r2SCAN run on Hf4PtAg [P4/mmm, #123] finished: volume-normalised absorption cross-section of a small spherical particle in water over 400–700 nm = 14 μm²/μm³, volume-normalised absorption cross-section of a small spherical particle in water over 700–1350 nm = 4.9 μm²/μm³
r2SCAN run on La2RuAuN [P4/mmm, #123] finished: volume-normalised absorption cross-section of a small spherical particle in water over 400–700 nm = 25 μm²/μm³, volume-normalised absorption cross-section of a small spherical particle in water over 700–1350 nm = 5.2 μm²/μm³
r2SCAN run on Rh4Cu5 [I4/mmm, #139] finished: volume-normalised absorption cross-section of a small spherical particle in water over 400–700 nm = 13 μm²/μm³, volume-normalised absorption cross-section of a small spherical particle in water over 700–1350 nm = 3.0 μm²/μm³
r2SCAN+rVV10 run on La4P3S [Cmmm, #65] finished: volume-normalised absorption cross-section of a small spherical particle in water over 400–700 nm = 9.9 μm²/μm³, volume-normalised absorption cross-section of a small spherical particle in water over 700–1350 nm = 10 μm²/μm³
r2SCAN run on Ca3Ag3In8 [Immm] finished: volume-normalised absorption cross-section of a small spherical particle in water over 400–700 nm = 12 μm²/μm³, volume-normalised absorption cross-section of a small spherical particle in water over 700–1350 nm = 3.8 μm²/μm³
r2SCAN run on LaPd2Zn [R-3m, #166] finished: volume-normalised absorption cross-section of a small spherical particle in water over 400–700 nm = 20 μm²/μm³, volume-normalised absorption cross-section of a small spherical particle in water over 700–1350 nm = 5.3 μm²/μm³
r2SCAN run on Co4Ni5 [I4/mmm, #139] finished: volume-normalised absorption cross-section of a small spherical particle in water over 400–700 nm = 13 μm²/μm³, volume-normalised absorption cross-section of a small spherical particle in water over 700–1350 nm = 3.2 μm²/μm³
r2SCAN run on CaNiSn2 [P2_1/m, #11] finished: volume-normalised absorption cross-section of a small spherical particle in water over 400–700 nm = 17 μm²/μm³, volume-normalised absorption cross-section of a small spherical particle in water over 700–1350 nm = 8.8 μm²/μm³
r2SCAN run on LaAuCd2 [Cmcm, #63] finished: volume-normalised absorption cross-section of a small spherical particle in water over 400–700 nm = 16 μm²/μm³, volume-normalised absorption cross-section of a small spherical particle in water over 700–1350 nm = 4.9 μm²/μm³
r2SCAN run on Hf5TaRu4 [P4/mmm] finished: volume-normalised absorption cross-section of a small spherical particle in water over 400–700 nm = 13 μm²/μm³, volume-normalised absorption cross-section of a small spherical particle in water over 700–1350 nm = 4.7 μm²/μm³
r2SCAN+rVV10 run on La6GeAs2S3 [C2/m, #12] finished: volume-normalised absorption cross-section of a small spherical particle in water over 400–700 nm = 12 μm²/μm³, volume-normalised absorption cross-section of a small spherical particle in water over 700–1350 nm = 14 μm²/μm³
r2SCAN+rVV10 run on CuIn2AsSe2 [I-4m2, #119] finished: volume-normalised absorption cross-section of a small spherical particle in water over 400–700 nm = 7.5 μm²/μm³, volume-normalised absorption cross-section of a small spherical particle in water over 700–1350 nm = 3.0 μm²/μm³
r2SCAN run on Zr5Co2Pt [I4/mcm] finished: volume-normalised absorption cross-section of a small spherical particle in water over 400–700 nm = 14 μm²/μm³, volume-normalised absorption cross-section of a small spherical particle in water over 700–1350 nm = 4.1 μm²/μm³
r2SCAN run on Y2Rh5ZnGa2 [P4/mbm] finished: volume-normalised absorption cross-section of a small spherical particle in water over 400–700 nm = 19 μm²/μm³, volume-normalised absorption cross-section of a small spherical particle in water over 700–1350 nm = 5.3 μm²/μm³
r2SCAN run on CaZnAl [Imm2] finished: volume-normalised absorption cross-section of a small spherical particle in water over 400–700 nm = 18 μm²/μm³, volume-normalised absorption cross-section of a small spherical particle in water over 700–1350 nm = 4.8 μm²/μm³
r2SCAN run on beta-ErH2 [Fm-3m] finished: volume-normalised absorption cross-section of a small spherical particle in water over 400–700 nm = 7.5 μm²/μm³, volume-normalised absorption cross-section of a small spherical particle in water over 700–1350 nm = 34 μm²/μm³
r2SCAN run on MgNiCu4Zn2 [P4/mmm, #123] finished: volume-normalised absorption cross-section of a small spherical particle in water over 400–700 nm = 21 μm²/μm³, volume-normalised absorption cross-section of a small spherical particle in water over 700–1350 nm = 3.8 μm²/μm³
r2SCAN run on TiIrSn [F-43m, #216] finished: volume-normalised absorption cross-section of a small spherical particle in water over 400–700 nm = 13 μm²/μm³, volume-normalised absorption cross-section of a small spherical particle in water over 700–1350 nm = 2.9 μm²/μm³
r2SCAN+rVV10 run on Sb3Te [R-3m, #166] finished: volume-normalised absorption cross-section of a small spherical particle in water over 400–700 nm = 3.8 μm²/μm³, volume-normalised absorption cross-section of a small spherical particle in water over 700–1350 nm = 0.81 μm²/μm³
r2SCAN run on Y3RhPt2In2Sn [Amm2] finished: volume-normalised absorption cross-section of a small spherical particle in water over 400–700 nm = 13 μm²/μm³, volume-normalised absorption cross-section of a small spherical particle in water over 700–1350 nm = 7.4 μm²/μm³
r2SCAN run on La3Ag2Sn [Cmmm, #65] finished: volume-normalised absorption cross-section of a small spherical particle in water over 400–700 nm = 20 μm²/μm³, volume-normalised absorption cross-section of a small spherical particle in water over 700–1350 nm = 6.3 μm²/μm³
r2SCAN run on NiRu3As4 [Pm, #6] finished: volume-normalised absorption cross-section of a small spherical particle in water over 400–700 nm = 11 μm²/μm³, volume-normalised absorption cross-section of a small spherical particle in water over 700–1350 nm = 4.4 μm²/μm³
r2SCAN run on NdMg12 [I4/mmm, #139] finished: volume-normalised absorption cross-section of a small spherical particle in water over 400–700 nm = 8.7 μm²/μm³, volume-normalised absorption cross-section of a small spherical particle in water over 700–1350 nm = 2.7 μm²/μm³
r2SCAN run on V2MoRh9 [R3m, #160] finished: volume-normalised absorption cross-section of a small spherical particle in water over 400–700 nm = 5.2 μm²/μm³, volume-normalised absorption cross-section of a small spherical particle in water over 700–1350 nm = 1.9 μm²/μm³
r2SCAN run on MnCo [Pm-3m, #221] finished: volume-normalised absorption cross-section of a small spherical particle in water over 400–700 nm = 8.9 μm²/μm³, volume-normalised absorption cross-section of a small spherical particle in water over 700–1350 nm = 8.0 μm²/μm³
r2SCAN run on MoRh5Pt6 [Immm] finished: volume-normalised absorption cross-section of a small spherical particle in water over 400–700 nm = 7.8 μm²/μm³, volume-normalised absorption cross-section of a small spherical particle in water over 700–1350 nm = 1.8 μm²/μm³
r2SCAN run on SrNi3Si2 [P63/mmc] finished: volume-normalised absorption cross-section of a small spherical particle in water over 400–700 nm = 27 μm²/μm³, volume-normalised absorption cross-section of a small spherical particle in water over 700–1350 nm = 4.5 μm²/μm³
r2SCAN run on LaMg2Ag2 [I4/mmm] finished: volume-normalised absorption cross-section of a small spherical particle in water over 400–700 nm = 27 μm²/μm³, volume-normalised absorption cross-section of a small spherical particle in water over 700–1350 nm = 4.8 μm²/μm³
r2SCAN run on CaPdP [P-6m2, #187] finished: volume-normalised absorption cross-section of a small spherical particle in water over 400–700 nm = 26 μm²/μm³, volume-normalised absorption cross-section of a small spherical particle in water over 700–1350 nm = 6.8 μm²/μm³
r2SCAN run on VCoRuZn [F-43m] finished: volume-normalised absorption cross-section of a small spherical particle in water over 400–700 nm = 6.7 μm²/μm³, volume-normalised absorption cross-section of a small spherical particle in water over 700–1350 nm = 2.1 μm²/μm³
r2SCAN run on YPd2In2 [P4/nmm, #129] finished: volume-normalised absorption cross-section of a small spherical particle in water over 400–700 nm = 24 μm²/μm³, volume-normalised absorption cross-section of a small spherical particle in water over 700–1350 nm = 4.9 μm²/μm³
r2SCAN run on Mg4Pd5Bi4 [R3m, #160] finished: volume-normalised absorption cross-section of a small spherical particle in water over 400–700 nm = 14 μm²/μm³, volume-normalised absorption cross-section of a small spherical particle in water over 700–1350 nm = 11 μm²/μm³